rocksalt LiCl [No. 225] by DFT-PBEsol -> lattice parameter along the a axis 5.063 Å, ρ 2.169 g cm⁻³, average nearest-neighbor distance ⟨dNN⟩ 2.532 Å, mean interatomic distance between lithium and its 6 nearest neighbouring atoms 2.532 Å; vs observed: a = 5.13 Å (cF8), density 2.07 g/cm³ (theoretical density)